Compound; Symmetry; System; Method; Remark; Result
P-6m2 MoP(10-11) on P63/mmc Tc(10-11), fit 4; -; -; r2SCAN+rVV10; -; "work of interfacial separation 4.78 J/m²; minimum distance across the interface d_min 2.34 Å; ΔΦ (MoP relative to Tc) -0.439 eV"
AuTa; P4/mmm, No. 123; face: (0 0 1); DFT (r2SCAN); -; "(001) surface energy (lowest-energy termination) 0.65 J/m²; (001) work function for the energetically most favorable termination 4.95 eV"
Fe2YSi2; I4/mmm, No. 139; -; DFT (r2SCAN); -; average volume per atom 16 Å3/atom
I4/mmm SrGa4(101) on Fdd2 Au2O3(100); -; -; r2SCAN+rVV10; this method failed a lab check: work of separation; work of interfacial separation 4.54 J/m²